r²SCAN gives Ca₃SbN in No. 194 a Vzz at the Ca nucleus of 3.41 ×10²¹ V/m², an asymmetry parameter η of the Ca EFG tensor of 0.01, a magnitude of CQ(Ca) of 3.36 MHz, a highest-frequency Ca NQR line of 0.720 MHz, a Vzz at the Sb nucleus of 9.28 ×10²¹ V/m² and an asymmetry parameter η of the Sb EFG tensor of 0.00.
r²SCAN predicts that Y₂RuAl₃ in No. 166 has a Vzz at the Y nucleus of 3.92 ×10²¹ V/m², an asymmetry parameter η of the Y EFG tensor of 0.00, a Vzz at the Ru nucleus of 3.12 ×10²¹ V/m², an asymmetry parameter η of the Ru EFG tensor of 0.00, a magnitude of CQ(Ru) of 34.7 MHz and a highest-frequency Ru NQR line of 10.4 MHz.
r²SCAN gives Pd₂V₃TeS₆ in No. 189 a Vzz at the V nucleus of -3.83 ×10²¹ V/m², an asymmetry parameter η of the V EFG tensor of 0.16, a magnitude of CQ(V) of 4.82 MHz, a highest-frequency V NQR line of 1.03 MHz, a Vzz at the Te nucleus of 51.5 ×10²¹ V/m² and an asymmetry parameter η of the Te EFG tensor of 0.00.
r²SCAN predicts that Ni₃S₈ in No. 148 has a Vzz at the Ni nucleus of 1.76 ×10²¹ V/m², an asymmetry parameter η of the Ni EFG tensor of 0.68, a magnitude of CQ(Ni) of 6.89 MHz and a highest-frequency Ni NQR line of 3.70 MHz.
r2SCAN+rVV10 gives C₁₀H₅ClO₃ in No. 2 a Vzz at the Cl nucleus of 34.7 ×10²¹ V/m², an asymmetry parameter η of the Cl EFG tensor of 0.13, a magnitude of CQ(Cl) of 68.5 MHz and a highest-frequency Cl NQR line of 34.4 MHz.
r²SCAN predicts that Mg₂Rh₂IrZn₅ in No. 127 has a Vzz at the Mg nucleus of -3.53 ×10²¹ V/m², an asymmetry parameter η of the Mg EFG tensor of 0.89, a magnitude of CQ(Mg) of 17.0 MHz, a highest-frequency Mg NQR line of 4.57 MHz, a Vzz at the Rh nucleus of -4.29 ×10²¹ V/m² and an asymmetry parameter η of the Rh EFG tensor of 0.65.
r²SCAN predicts that Ba₆Sr₂RhAu in No. 225 has a Vzz at the Ba nucleus of -6.68 ×10²¹ V/m², an asymmetry parameter η of the Ba EFG tensor of 0.00, a magnitude of CQ(Ba) of 38.1 MHz, a highest-frequency Ba NQR line of 19.1 MHz, a Vzz at the Sr nucleus of 0.00 ×10²¹ V/m² and a Vzz at the Rh nucleus of 0.00 ×10²¹ V/m².
r²SCAN gives ZrFe₂B₂ in No. 139 a Vzz at the Zr nucleus of -2.42 ×10²¹ V/m², an asymmetry parameter η of the Zr EFG tensor of 0.00, a magnitude of CQ(Zr) of 10.3 MHz, a highest-frequency Zr NQR line of 3.09 MHz, a Vzz at the Fe nucleus of -0.42 ×10²¹ V/m² and an asymmetry parameter η of the Fe EFG tensor of 0.00.
r²SCAN gives LaCuZr2N4 in Cmcm a Vzz at the La nucleus of 9.50 ×10²¹ V/m², an asymmetry parameter η of the La EFG tensor of 0.84, a magnitude of CQ(La) of 47.3 MHz, a highest-frequency La NQR line of 9.37 MHz, a Vzz at the Cu nucleus of 0.26 ×10²¹ V/m² and an asymmetry parameter η of the Cu EFG tensor of 0.10.
r2SCAN+rVV10 predicts that K₇O₂Br₃ in No. 139 has a Vzz at the O nucleus of 0.63 ×10²¹ V/m², an asymmetry parameter η of the O EFG tensor of 0.00, a magnitude of CQ(O) of 0.388 MHz and a highest-frequency O NQR line of 0.116 MHz.
r²SCAN gives Sc₃Ag₂Al in No. 65 a Vzz at the Ag nucleus of -0.69 ×10²¹ V/m², an asymmetry parameter η of the Ag EFG tensor of 0.68, a Vzz at the Al nucleus of 0.58 ×10²¹ V/m², an asymmetry parameter η of the Al EFG tensor of 0.41, a magnitude of CQ(Al) of 2.07 MHz and a highest-frequency Al NQR line of 0.602 MHz.
r2SCAN+U predicts that K₂NpI₂Cl₄ in No. 139 has a Vzz at the K nucleus of 0.67 ×10²¹ V/m², an asymmetry parameter η of the K EFG tensor of 0.00, a magnitude of CQ(K) of 0.971 MHz, a highest-frequency K NQR line of 0.485 MHz, a Vzz at the I nucleus of 10.1 ×10²¹ V/m² and an asymmetry parameter η of the I EFG tensor of 0.00.